formula & space group & system & observed & theory & remark & result \\
\hline
Ta3NbO10 & Pm & neutral Nb interstitial, 28-atom cell & - & DFT (PBEsol) & doubtful: the moment doesn't fit the electron count, so bands are partly filled on this k-mesh & total spin magnetic moment of the cell 0.869 μ_B; largest single-site spin moment (m$_{max}$) 0.194 μ_B \\
CoFe & Cmme & (010) surface, film thickness 6.0 Å & bulk CoFe (phase not stated): band gap = 0 eV (metallic, no gap) & DFT (PBE) & - & calculated band gap 0.0 eV \\
Li6CuAl & P-6m2 & Ag substituting for Li (site 1 of 2), 16.7% Ag & - & vdW-DF-C09 & - & near-Fermi-level density of states (DOS, window half-width ≈ 0.4 eV) 0.339 states/eV per atom \\
Li$_{2}$MnTa$_{3}$O$_{8}$ & R3m & - & - & DFT (PBEsol) & - & magnetic moment per atom 0.3 μB/atom \\
InAlO$_{3}$ & R3c & (11$\bar{2}$0) surface, film thickness 5.2 Å & - & vdW-DF & doubtful: it includes the strain energy of another functional's geometry & surface energy γ 1.1 J m⁻² \\
TiTaGe$_{2}$Si$_{2}$ & F222 & (110) surface, film thickness 6.3 Å & - & DFT (PBEsol) & - & WF 4.6 eV \\
ordered CdS$_{0.6}$Se$_{0.2}$Te$_{0.2}$ & Cm & neutral Se-on-S antisite (SeS) (site 2 of 3), supercell of 30 atoms & - & DFT (PBEsol) & - & average outward movement of the atoms coordinating the defect site 0.084 Å; max. displacement of host atoms 0.086 Å \\
Au$_{2}$PbPSb & Amm2 & - & - & DFT (PBEsol) & - & length of lattice vector a 11.93 Å; cell parameter along the b axis 3.520 Å; cell parameter along the c axis 12.01 Å; D$_{calc}$ 9.933 g/cm3; mean NN distance 2.486 Å; mean nearest-neighbor distance d$_{NN}$(Pb) 2.932 Å \\